DFT results

r2SCAN+rVV10 predicts that CaCs2I6Sc (space group P-6m2, #187) has a mass fraction released as I in the first step of 22.8 %. r2SCAN+rVV10 gives I10La6Pt (space group P-1, #2) a mass fraction released as I in the first step of 5.5 %.